Computed values

| Formula | Space group | Functional | Formation energy referenced to the P-43m phases of AlGa3P4 and AlGa3As4 [meV atom⁻¹] |
|---|---|---|---|
| AlGa3As2P2 | Cmm2, #35 | r²SCAN+D3(BJ) | 6.823 |
| AlGa3AsP3 | R3m, #160 | r²SCAN+D3(BJ) | 5.264 |